First-principles data

formula	space group	system	method	vibrational quantum of C for the lower of two modes orthogonal to the reaction coordinate (rigid host) [meV]	energy ħω of the higher of the two C modes transverse to the diffusion path (frozen lattice) [meV]
tetragonal Ru2Al3	#139	diffusion of interstitial C, rate-limiting transition state for 3D diffusion, C with 1 Ru and 3 Al neighbors	r²SCAN	54	108